Simulation summary

ordered Cd0.75Zn0.25Se0.75Te0.25 in Pmm2, No. 25, neutral missing cadmium atom (v_{Cd}) (site 3 of 3), 32-atom simulation cell / PBEsol (remark: doubtful) / net spin moment of the cell 0.298 μB / largest spin moment on one atom 0.026 μB